DFT results

RPBE gives Zn-doped Σ5 (310)[001] symmetric tilt grain boundary in fcc Rh (1.09 solute atoms per nm²) (remark: the same calculation in r2SCAN missed its lab check) an impurity segregation energy at its preferred segregation site, relative to its preferred site in bulk rhodium (negative if bound) of -0.14 eV.